beta-NiGa; r²SCAN; frequency shift per unit pressure of the highest Gamma-point phonon 3.00 cm⁻¹ per GPa; mode Grüneisen parameter of the highest-frequency zone-center phonon 2.47; lowest Grüneisen coefficient of Brillouin-zone-centre vibrations with frequencies exceeding 50 cm⁻¹ 2.47; hydrostatic bulk modulus 177 GPa; highest zone-centre vibrational wavenumber excluding the longitudinal-optical (LO) shift 214 cm^-1
LuMg2Ga2 (space group I4/mmm); r²SCAN; frequency shift per unit pressure of the highest Gamma-point phonon 6.78 cm⁻¹ per GPa; mode Grüneisen parameter of the highest-frequency zone-center phonon 1.36; pressure derivative of the highest Raman-active phonon frequency 6.78 cm⁻¹ per GPa; lowest Grüneisen coefficient of Brillouin-zone-centre vibrations with frequencies exceeding 50 cm⁻¹ 1.24; hydrostatic bulk modulus 64 GPa
delafossite CuRhO2; r²SCAN; frequency shift per unit pressure of the highest Gamma-point phonon 4.69 cm⁻¹ per GPa; mode Grüneisen parameter of the highest-frequency zone-center phonon 1.17; pressure derivative of the highest Raman-active phonon frequency 4.90 cm⁻¹ per GPa; lowest Grüneisen coefficient of Brillouin-zone-centre vibrations with frequencies exceeding 50 cm⁻¹ -0.22; hydrostatic bulk modulus 173 GPa; highest zone-centre vibrational wavenumber excluding the longitudinal-optical (LO) shift 695 cm^-1
iridarsenite (iridium diarsenide); r²SCAN; frequency shift per unit pressure of the highest Gamma-point phonon 2.56 cm⁻¹ per GPa; mode Grüneisen parameter of the highest-frequency zone-center phonon 1.34; pressure derivative of the highest Raman-active phonon frequency 2.56 cm⁻¹ per GPa; lowest Grüneisen coefficient of Brillouin-zone-centre vibrations with frequencies exceeding 50 cm⁻¹ 0.50; hydrostatic bulk modulus 167 GPa; highest zone-centre vibrational wavenumber excluding the longitudinal-optical (LO) shift 318 cm^-1